Ru(10-10) with 1.1×10¹⁴ cm⁻² Cl adsorbed on the terrace, etch step *RuCl3 + *Cl → RuCl4(g) (the Ru is an adatom, and takes Cl from the terrace), 0.92 nm² surface cell | r2SCAN+rVV10 (remark: not checked against measurements; r2SCAN+rVV10's magnetism here may be an artefact) | activation energy Ea 0.54 eV